Calculated properties

Ni<sub>2</sub>SnO<sub>4</sub> in Fd-3m by HSE06 (remark: not the ground state) -> harmonic average of the effective mass of holes over crystal directions 1.852 m₀, G<sub>H</sub> 63.05 GPa, VRH Young's modulus 169.7 GPa, single-crystal elastic constant C11 235.6 GPa, single-crystal elastic constant C12 158.0 GPa, single-crystal elastic constant C44 87.33 GPa
NaPt2Te3 in R-3m by r2SCAN -> harmonic average of the effective mass of holes over crystal directions 0.427 m₀